First-principles data

Q: What does hybrid DFT (HSE06) give for B2PAs (No. 115)?
A: The theoretical bandgap energy is 1.80 eV.

Q: What does GW (G0W0 from HSE06) give for K2PbI4 (No. 12)?
A: The theoretical bandgap energy is 4.07 eV.

Task: estimate the hybrid DFT (HSE06) result for In2BP3 (No. 119) (-3% uniaxial strain parallel to [001]).
Answer: theoretical bandgap energy 1.00 eV

Q: What does hybrid DFT (HSE06) give for PbZnS2 (Pmn21) (at 4 GPa)?
A: The theoretical bandgap energy is 1.62 eV.

Q: What does r²SCANh give for Sn3Ge2Si (No. 44)?
A: The theoretical bandgap energy is 0.45 eV.

Task: estimate the hybrid DFT (HSE06) result for Mg3Rh2Cu (No. 123).
Answer: theoretical bandgap energy 0.00 eV

Task: estimate the hybrid DFT (HSE06) result for Ag2HgGeTe4 (No. 121).
Answer: theoretical bandgap energy 0.25 eV

Q: What does AM05 give for Li5H4F (No. 166)?
A: The theoretical bandgap energy is 3.45 eV.

Q: What does DFT (PBEsol) give for gold(I) chloride (No. 141)?
A: The theoretical bandgap energy is 1.44 eV.

Q: What does DFT (PBEsol) give for Al2Cu2S2TeSe (Cm) (on the lattice of Sc2Cu2S2TeSe)?
A: The theoretical bandgap energy is 0.25 eV.

Q: What does DD-RSH-CAM give for normal spinel magnesium aluminate?
A: The theoretical bandgap energy is 9.44 eV.

Task: estimate the HSEsol result for PtAu (No. 123) (m/n superlattice, m = 3, n = 3).
Answer: theoretical bandgap energy 0.00 eV
Experiment gives Au0.5Pt0.5 (alloy) a band gap of 0 eV (metallic, no gap).